First-principles data

formula	case	theory	remark	result
Ti3P-type Ta3Si	-	RPBE//rev-vdW-DF2	-	ΔfH at T = 298 K within the harmonic approximation -0.439 eV per atom
SiMe3(OH) adsorbed on bare Ir(111)	coverage 0.98 per nm², intact	vdW-DF2	the same calculation in r2SCAN+rVV10 missed its lab check	ΔE_ads (negative means binding) -0.59 eV